Within r2SCAN on HSE06 geometries, the H interstitial (H_{i}) in θ-Al2O3 (charge 0, spin 1/2, about Cs symmetry, nucleus: Al with 4 O at 1.76 to 1.82 Å and 1 H at 1.98 Å, 1.98 Å from the atom with the most spin, mean of 2 alike) (remark: this charge is never the stable one) is found to have an aluminum-27 nuclear quadrupole coupling eQV_zz/h of 4.28 MHz and a local spin population from Voronoi analysis of 0.024 electrons. The H interstitial (H_{i}) in wurtzite AlN (space group P6_3mc) (charge 0, spin 1/2, about C3v symmetry, nucleus: Al with 4 N at 1.89 to 1.90 Å, 2.45 Å from the atom with the most spin, mean of 3 alike) was studied in r2SCAN on HSE06 geometries (remark: this charge is never the stable one), where its aluminum-27 nuclear quadrupole coupling eQV_zz/h equals 1.38 MHz and its local spin population from Voronoi analysis equals -0.001 electrons.